LaCoGe2 in Cmcm, orthorhombic, element: Co
functional: r2SCAN, with a core hole
site-averaged cobalt 2p3/2 XPS binding energy calculated with a core hole: 777.86 eV
span of 2p3/2 XPS binding energies over all cobalt sites: 0.00 eV